Computed values

HISS gives interstitial O near the interface of amorphous SiO2 on amorphous InGaZnO4 (1.8 Å into the amorphous SiO2 from interface 1, bonded to 2 Si at charge +2, bonded to 2 Si at charge -2) (remark: one site in one model; includes a wider rearrangement of the stack; the defect moves or rebonds away from this site; not converged with the cell's size; an unsure charge correction; its depth differs with its charge; the same calculation in HSE06 missed its lab check) a transition level above valence band of amorphous InGaZnO4 (+2/0) of 1.44 eV.